Simulation summary

We ran harmonic transition-state theory on rev-vdW-DF2 on the reaction HI* → H* + I* on Rh(111) precovered with 1.9 (Cp) per nm² (slab cell with a surface area of 1.57 nm²) (remark: this method missed its lab check on clean surfaces' barriers; the saddle is mainly another motion than the bond's breaking) and found that its decadic logarithm of the forward rate coefficient in s⁻¹ at 200 °C is 12.2, its decadic logarithm of the forward rate coefficient in s⁻¹ at 300 °C is 12.3, its decadic logarithm of the forward rate coefficient in s⁻¹ at 400 °C is 12.3 and its 300 °C reverse rate constant per site at unit coverages, log10(k/s⁻¹) is -4.9.
When the reaction Ru(cymene)(tmm)* → Ru(tmm)* + cymene* on Ru(0001) precovered with 5.0 H per nm² (1.59 nm² cell, cymene: p-cymene, tmm: trimethylenemethane) is calculated with harmonic transition-state theory on RPBE//rev-vdW-DF2 (remark: the search may have missed a lower arrangement of the layer; the saddle is mainly another motion than the bond's breaking; may be too fast, as any rise to the separated fragments isn't counted; the reactant is unbound in this method, so this means little), the decadic logarithm of the forward rate coefficient in s⁻¹ at 200 °C is 5.1, the decadic logarithm of the forward rate coefficient in s⁻¹ at 300 °C is 6.4 and the decadic logarithm of the forward rate coefficient in s⁻¹ at 400 °C is 7.3.